Calculated properties

According to r²SCAN, the tantalum nitride TaN in P-6m2 (WC-type structure, under a constant hydrostatic tension of 2 GPa, in tension along [2-1-10], other stresses relaxed, stress and strain counted from the hydrostatic state) has a distance between the Ta-N neighbours that the load stretches most (at 12.5% tensile strain) of 2.330 Å, a distance between the Ta-N neighbours that the load stretches most (at 15% tensile strain) of 2.352 Å, a distance between the Ta-N neighbours that the load stretches most (at 17.5% tensile strain) of 2.373 Å, a distance between the Ta-N neighbours that the load stretches most (at 20% tensile strain) of 2.395 Å, a distance between the Ta-N neighbours that the load stretches most (at 22.5% tensile strain) of 2.417 Å and a distance between the Ta-N neighbours that the load stretches most (at 25% tensile strain) of 2.435 Å.